{"compound": "tungsten carbide", "space_group": "P-6m2, #187", "system": "bound Br–vacancy pair, with the vacancy on the C site,, Br neighbouring 6 W and 8 C, vacancy creation included, Br from HBr precursor giving off H₂, C removed to its elemental phase", "method": "PBEsol on rescaled r2SCAN geometries", "remark": "not checked against measurements", "energy of solution ΔE_sol (ZPE not included) [eV]": 5.96, "energy of solution corrected for zero-point vibrations using r2SCAN frequencies [eV]": 5.99}
{"compound": "zirconium carbide", "space_group": "Fm-3m, #225", "system": "substitutional tin impurity at the zirconium site (Sn_{Zr})", "method": "optB86b-vdW on r2SCAN geometries", "remark": "not checked against measurements", "Sn impurity formation energy, referenced to bulk Sn and bulk Zr [eV]": 5.88}
{"compound": "Nb2N", "space_group": "P-31m", "system": "Sn on Nb's site, rich limits set by the pure elements or spontaneous vacancies, ignoring other compounds", "method": "PBEsol on r2SCAN geometries", "remark": "not checked against measurements", "dissolution energy of Sn from bulk Sn (Nb-rich) [eV]": 3.13, "dissolution energy of Sn from bulk Sn (N-rich) [eV]": 1.52}
{"compound": "titanium monosilicide", "space_group": "Pnma, #62", "system": "substitutional rhenium impurity at the titanium site (Re_{Ti})", "method": "optB86b-vdW on r2SCAN geometries", "remark": "not checked against measurements", "Re impurity formation energy, referenced to bulk Re and bulk Ti [eV]": 1.81}
{"compound": "titanium silicon carbide", "space_group": "P6₃/mmc, #194", "system": "molybdenum at an interstitial site (Moᵢ)", "method": "RPBE on r2SCAN geometries", "remark": "not checked against measurements", "solution energy of Mo relative to bulk Mo [eV]": 2.11}
{"compound": "pentatitanium trisilicide", "space_group": "P6₃/mcm, #193", "system": "bound Cl–vacancy pair, with the vacancy on the Ti site,, lowest-energy Ti site, Cl with 5 Ti neighbours, energy includes V_Ti formation, referenced to gaseous Cl₂ and elemental Ti", "method": "r2SCAN+rVV10 on rescaled r2SCAN geometries", "remark": "not checked against measurements; a site further from the vacancy may bind it more", "energy of solution ΔE_sol (ZPE not included) [eV]": 0.99, "energy of solution corrected for zero-point vibrations using r2SCAN frequencies [eV]": 1.03}
{"compound": "AlIr", "space_group": "Pm-3m, #221", "system": "substitutional rhenium impurity at the aluminum site (Re_{Al})", "method": "RPBE on r2SCAN geometries", "remark": "not checked against measurements", "Re impurity formation energy, referenced to bulk Re and bulk Al [eV]": 4.24}
{"compound": "La atom dissolved interstitially in amorphous Zr₂Al₂O₇", "system": "charge state q = +3, electron chemical potential at midgap, average over the cells' most stable sites", "method": "DFT-r2SCAN", "remark": "not checked against measurements; a learned potential made the glass", "solution energy referenced to bulk La [eV]": -4.52, "solution energy relative to a free La atom [eV]": -8.45}